amorphous InGaZnO4 of low density (4.75 g/cm³), O atom (neighbours Ga at 1.92 Å (which has 3 O), Zn at 2.03 Å (4 O), In at 2.23 Å (5 O), In at 2.33 Å (5 O); 2.68 Å from the defect) at interstitial H (charge -1; as H on metal; nearest metals Ga at 1.6 Å, In at 2.2 Å, Zn at 3.5 Å, Zn at 3.8 Å and In at 4.0 Å) / r2SCAN ΔSCF (remark: not checked against measurements; a learned potential made the glass; usually not the lowest form at this charge; without the cell's charged background, about 0.2 eV higher per unit of positive charge) / O 1s binding energy relative to the average for oxygen in the defect-free film -0.04 eV
Ni(CH3N(CH3)CH2CHN(CH3)CH3)* on Ni(111) / optB88-vdW//rev-vdW-DF2 (remark: the same calculation in rev-vdW-DF2 missed its lab check) / formation energy relative to Ni(s), CH4(g), NH3(g) and H2(g) 5.13 eV
B32 GaLi, r²SCAN geometry / LAK + Boltzmann transport with a constant mean free path (remark: not checked against measurements) / three-axis average of the transverse orbital MR at a field-mean free path product of 100 T nm 5.5 % / three-axis average of the transverse orbital MR at a field-mean free path product of 1000 T nm 170 % / longitudinal orbital magnetoresistance Δρ/ρ at Bℓ = 100 T nm, averaged over three axes 3.2 % / longitudinal orbital magnetoresistance Δρ/ρ at Bℓ = 1000 T nm, averaged over three axes 66 %
gaseous FeO, name: iron monoxide / binary-encounter-Bethe (BEB) theory on Hartree-Fock orbitals with an ωB97M-V threshold (remark: not checked against measurements; its ionization threshold is unsure; Hartree-Fock's electronic state may differ from DFT's) / total electron ionization cross section at 70 eV 4.53 Å² / total electron ionization cross section at 100 eV 4.58 Å² / total electron ionization cross section at 200 eV 4.00 Å² / total electron ionization cross section at 500 eV 2.64 Å² / total electron ionization cross section at 1000 eV 1.69 Å²
dissociative electron ionisation of an isolated C2HCl3 molecule giving neutral CCl2CCl, H⁺ and 2 outgoing electrons, parent molecule: trichloroethylene / PBE0-D3(BJ)//ωB97X-D3(BJ) / thermodynamic energy threshold E_thr at 0 K 18.17 eV
solid C8H22Cl2Ge3N2 (SMILES [CH3][Ge]([CH3])([CH3])[N]1CC[N]([Ge]([CH3])([CH3])[CH3])[Ge]1([Cl])[Cl]), molecular crystal, space group Pbcn, 4 formula units per primitive cell, hypothetical packing copied from the Si analogue / rev-vdW-DF2 / ρ 1.762 g/cm3 / smallest of the lattice parameters a, b and c 6.781 Å / median of the three unit-cell edge lengths 13.625 Å / maximum cell length 17.752 Å
ZrTi2O (space group Cmmm), axes c < a < b / RPBE / cell parameter a 4.721 Å / b lattice parameter 8.483 Å / c 3.060 Å
m-HfO2, Ti(Hf), charge 0, atom: O with 1 Ti at 1.89 Å and 2 Hf at 2.11 to 2.18 Å, 1.9 Å from the defect / PBEsol ΔSCF on r2SCAN geometries (remark: such values missed their lab check) / O 1s XPS chemical shift vs. the equivalent site in the defect-free crystal 0.09 eV / O 1s core-level shift with respect to the site-averaged pristine bulk value -0.15 eV
gas-phase reaction In(OiPr) → In(OH) + propene / r2SCAN-D4//PBE0-D3(BJ) (remark: not checked against measurements) / Δ‡H at 298 K (one step) 246.5 kJ mol⁻¹
clean W(110) surface, tetrakis(dimethylamido)hafnium adsorbed on a full inhibitor layer of ethanethiol (bound by EtSH → C2H5S* + ½ H2; 6.1 per nm²), less one molecule per cell,, supercell area 1.48 nm², p_gas = 10 Pa / transition-state theory on r2SCAN+rVV10 (remark: not checked against measurements; with estimated vibrations) / log₁₀ of the equilibrium fractional surface coverage of the undissociated molecule at 250 °C, reactions excluded -9.4
amorphous phase of In-Ga-Zn-O with 3:1:2 cation stoichiometry, O atom (bonded to 3 In and 1 Zn; 2.55 Å from the defect) at interstitial H (charge -1; as H on metal; nearest metals Zn at 1.7 Å, In at 1.9 Å, In at 2.8 Å, Zn at 3.0 Å and Zn at 3.2 Å) / LAK on r2SCAN geometries (remark: such values missed their lab check; a learned potential made the glass; usually not the lowest form at this charge; includes a lasting rearrangement of the glass) / electric quadrupole coupling constant C_Q of the O-17 nucleus 1.40 MHz
Al2Hf3 (space group P42/mnm, No. 136) / RPBE//rev-vdW-DF2 (remark: not checked against measurements) / ΔGf(200 °C), harmonic approximation -0.322 eV per atom / ΔGf(300 °C), harmonic approximation -0.320 eV per atom / ΔGf(400 °C), harmonic approximation -0.317 eV per atom